First-principles data

Compound  Symmetry  System  Method  Remark  Result
Ga2GeSe(110) surface  I-42d  film thickness 6.1 Å  DFT (PBEsol)  -  surface energy σ 0.63 J/m²
PdSbZr(001) surface  Pnma  film thickness 11.9 Å  r2SCAN meta-GGA  -  electron work function 3.75 eV
Ge8Mo2RuTa  Pm  neutral Ge-site vacancy (site 6 of 8), 24-atom cell, chemical potentials of the pure elements  r²SCAN+rVV10  -  ΔEf 1.68 eV
GePtSc(001) surface  Pnma  film thickness 3.7 Å  HSE03  -  calculated energy gap 0.00 eV
AlSb2Ti5  I4/mcm  -  DFT (PBEsol)  without LO-TO splitting  highest-frequency Γ mode without LO–TO splitting 453 cm⁻¹
ordered TiGe0.5Si1.5(110) surface  Pmm2  film thickness 9.0 Å  optPBE-vdW  -  electron work function 4.12 eV
IrCuIn4  P4/mmm  neutral In-on-Cu antisite, 24-atom cell  SOGGA  -  electronic DOS in a window of about ±0.4 eV centered on the Fermi energy 0.424 states/eV per atom
CuGe2LaNi(100) surface  I-4m2  film thickness 6.3 Å  r2SCAN meta-GGA  -  calculated energy gap 0.00 eV